DFT results

Q: What does r2SCAN give for an O atom (bonded to 2 In, 1 Ga and 1 Zn; 3.26 Å from the defect) at interstitial H (charge -1; as H on metal; nearest metals In at 1.8 Å, In at 2.0 Å, In at 2.8 Å, In at 3.0 Å and In at 3.4 Å) in amorphous multicomponent oxide with In, Ga and Zn cations in a mole ratio of 3:1:2 (remark: not checked against measurements; a learned potential made the glass; usually not the lowest form at this charge; includes a lasting rearrangement of the glass; without the cell's charged background, about 0.2 eV higher per unit of positive charge; with the core hole its sign may differ)?
A: The initial-state ΔBE(O 1s) vs. the O mean in the defect-free film is -0.03 eV and the O 1s binding energy shift in the initial-state approximation, relative to the same atom without the defect is -0.01 eV.

Task: estimate the ωB97M-V//r2SCAN+rVV10 result for GaMe3 adsorbed on GaN(0001), with NH2 on three in four of the top Ga atoms and NH3 on the rest (molecular adsorption, coverage 0.95 nm⁻²) (remark: not checked against measurements; the slab has an unscreened polarization field).
Answer: electronic adsorption energy ΔE_ads, exothermic negative -0.81 eV